Simulation summary

Compound & Symmetry & Functional & Bulk modulus [GPa] \\
\hline
ordered Mg0.75Hg0.25O & No. 31 & r²SCAN & 117 \\
Ag3Ba4Mn2O4S4 & No. 72 & r²SCAN & 77 \\
hafnium indium carbide MAX phase & No. 194 & r²SCAN & 139 \\
AgPS & No. 62 & r2SCAN+rVV10 & 65 \\
ordered Hf0.5Zr0.5S & No. 166 & r2SCAN+rVV10 & 151 \\
Ba4BiS2 & No. 63 & r²SCAN & 31 \\
Ca2CoO9S3 & No. 2 & r2SCAN+U & 50 \\
Mg3BiSb & P3m1 & r2SCAN+rVV10 & 45 \\